Computed values

With DFT-r2SCAN, we obtain for tetragonal LaTiSi (P4/nmm) a density of states within about 0.2 eV of the Fermi level of 1.202 states/eV per atom, a Drude plasma energy (mean over directions) of 2.983 eV, a Drude plasma energy (in the basal plane) of 2.924 eV, a Drude plasma energy (along c) of 3.099 eV, a resistivity times mean free path, ρλ (mean over directions) of 14.44 10⁻¹⁶ Ω m² and a resistivity times mean free path, ρλ (in the basal plane) of 14.19 10⁻¹⁶ Ω m². Calculations on cubic MgHf3P4 (Pm-3m) with SCAN yield a density of states within about 0.2 eV of the Fermi level of 0.253 states/eV per atom. With r2SCAN+rVV10, we obtain for tetragonal Au5InSb (P4/mmm) (using the Pd5InSb cell parameters) a density of states within about 0.2 eV of the Fermi level of 0.273 states/eV per atom. Calculations on trigonal TaWTi2C4 (P3m1) with DFT-HSE06 yield a density of states within about 0.2 eV of the Fermi level of 0.266 states/eV per atom. Calculations on trigonal Ti6As (P-31m) with r2SCAN+rVV10 yield a density of states within about 0.2 eV of the Fermi level of 0.551 states/eV per atom. With r2SCAN+SOC, we obtain for hexagonal titanium monocarbide (P-6m2) a density of states within about 0.2 eV of the Fermi level of 0.174 states/eV per atom. Calculations on TiW2Ga (P4/mmm) with r2SCAN+SOC yield a density of states within about 0.2 eV of the Fermi level of 0.458 states/eV per atom and a mean Fermi velocity of 4.902 10⁵ m/s. With DFT-HSE06, we obtain for L12 Pt3Ag (Pm-3m) (biaxial ε∥ = +1.6%, (001) plane) a density of states within about 0.2 eV of the Fermi level of 0.644 states/eV per atom, a mean Fermi velocity of 5.438 10⁵ m/s, an energy relative to the unstrained cell of 3.547 meV/atom and a mean in-plane stress, positive in tension of 2.419 GPa. With DFT-r2SCAN, we obtain for ε1-Cu3Ge (Pmmn) (+1% biaxial strain in the (010) plane) a density of states within about 0.2 eV of the Fermi level of 0.268 states/eV per atom, an energy relative to the unstrained cell of 1.415 meV/atom and a mean in-plane stress, positive in tension of 1.704 GPa. With WC, we obtain for rhombohedral LuLaO2 (R-3m) a density of states within about 0.2 eV of the Fermi level of 0.241 states/eV per atom. Calculations on tetragonal WTi3C4 (I4/mmm) with mBEEF yield a density of states within about 0.2 eV of the Fermi level of 0.279 states/eV per atom. Calculations on Mg2PtAg (P4/mmm) with DFT-HSE06 (remark: doubtful) yield a density of states within about 0.2 eV of the Fermi level of 0.278 states/eV per atom. Calculations on trigonal Pt2In2Sn (P-3m1) with DFT (LDA) yield a density of states within about 0.2 eV of the Fermi level of 0.347 states/eV per atom. With DFT-HSE06, we obtain for cubic CuZn6 (Fm-3m) a density of states within about 0.2 eV of the Fermi level of 0.240 states/eV per atom. With rev-vdW-DF2, we obtain for tetragonal RuPt2Zn (I-4m2) a density of states within about 0.2 eV of the Fermi level of 1.039 states/eV per atom and a mean Fermi velocity of 1.977 10⁵ m/s. With LDA (VWN), we obtain for orthorhombic SrAgIn (Imm2) a density of states within about 0.2 eV of the Fermi level of 0.578 states/eV per atom. Calculations on Nb2S (P4/nmm) with rev-vdW-DF2 yield a density of states within about 0.2 eV of the Fermi level of 0.666 states/eV per atom. With DFT-r2SCAN, we obtain for cubic Cu6Si2N (Fm-3m) (remark: doubtful) a density of states within about 0.2 eV of the Fermi level of 0.394 states/eV per atom. Calculations on YLaPdCu (F-43m) with r2SCAN+SOC yield a density of states within about 0.2 eV of the Fermi level of 0.693 states/eV per atom. Calculations on trigonal Os3As2 (P-3m1) with MS-B86bl yield a density of states within about 0.2 eV of the Fermi level of 0.698 states/eV per atom. Calculations on TiNb2TaC4 (Pmmm) with r2SCAN+D3(BJ)-ATM yield a density of states within about 0.2 eV of the Fermi level of 0.334 states/eV per atom. Calculations on rhombohedral AlPtS2 (R-3m) with OFR2 yield a density of states within about 0.2 eV of the Fermi level of 0.463 states/eV per atom and a mean Fermi velocity of 4.197 10⁵ m/s. Calculations on hexagonal Zr3Ti3Ge2As (P-62m) (biaxial ε∥ = +2%, (0001) plane) with DFT-r2SCAN yield a density of states within about 0.2 eV of the Fermi level of 0.368 states/eV per atom and a mean in-plane stress, positive in tension of 4.349 GPa. With revTPSS, we obtain for Tl2PBi (I-42d) a density of states within about 0.2 eV of the Fermi level of 0.134 states/eV per atom. Calculations on tetragonal ordered Sr0.5Ca1.5Zn (P4mm) with DFT-r2SCAN yield a density of states within about 0.2 eV of the Fermi level of 0.779 states/eV per atom, a Drude plasma energy (mean over directions) of 4.078 eV, a Drude plasma energy (in the basal plane) of 4.134 eV, a Drude plasma energy (along c) of 3.964 eV, a resistivity times mean free path, ρλ (mean over directions) of 17.16 10⁻¹⁶ Ω m² and a resistivity times mean free path, ρλ (in the basal plane) of 16.79 10⁻¹⁶ Ω m². With AM05, we obtain for orthorhombic ZnSbP (I2_12_12_1) (using the ZnAsP cell parameters) a density of states within about 0.2 eV of the Fermi level of 0.012 states/eV per atom. Calculations on cubic Pt7Cu (Fm-3m) with N12 (remark: doubtful) yield a density of states within about 0.2 eV of the Fermi level of 1.311 states/eV per atom. With MS0, we obtain for trigonal SrLa2Se3 (P-3m1) a density of states within about 0.2 eV of the Fermi level of 0.345 states/eV per atom. With DFT-HSE06, we obtain for cubic ScNbW4 (F-43m) (using the ScZrW4 cell parameters) a density of states within about 0.2 eV of the Fermi level of 0.283 states/eV per atom. Calculations on monoclinic InAl2NAs2 (Cm) (using the InAl2NSb2 cell parameters) with DFT (LDA) yield a density of states within about 0.2 eV of the Fermi level of 0.332 states/eV per atom. With DFT-HSE06, we obtain for Ti2Ni (I4/mmm) (+2.4% biaxial strain in the (001) plane, other dimensions held) a density of states within about 0.2 eV of the Fermi level of 0.533 states/eV per atom, a mean Fermi velocity of 4.852 10⁵ m/s, an energy relative to the unstrained cell of 17.18 meV/atom and a mean in-plane stress, positive in tension of 7.643 GPa. With SCAN, we obtain for NbRh4Al5 (P4/mmm) a density of states within about 0.2 eV of the Fermi level of 0.279 states/eV per atom.